First-principles data

We ran r2SCAN+rVV10 with HSE06 band edges on Zr_{Y} in AgYBaTe3 (Cmcm) (in the growth that favours it most) (remark: further charges may be stable) and found that its formation energy in the +1 charge state with the Fermi level at the valence band maximum is -0.17 eV, its formation energy in the 0 charge state with the Fermi level at the valence band maximum is 0.68 eV and its formation energy in the -1 charge state with the Fermi level at the valence band maximum is 2.22 eV.